Calculated properties

crystal	space group	method	result
NaZnPO4	Imma	r2SCAN	ρ_calc 3.65 g/cc; decomposition energy (negative if stable) 92 meV/atom; cohesive energy of the solid 4.65 eV atom⁻¹
Ti4La3O12	Im-3	PBE	atomic volume 12.7 Å^3/atom
RbSb2O5F	I4_1md	r²SCAN+rVV10	magnetic moment per atom 0.00 μB per atom
Fe4Co2IrPd	P4/mmm	r2SCAN	maximum atomic magnetic moment μ_max 3.24 Bohr magnetons; saturation magnetic polarisation Js 2.03 T; unsigned degree of spin polarisation at EF 69 %; lowest energy among non-FM spin configurations, referenced to FM 157.3 meV per magnetic atom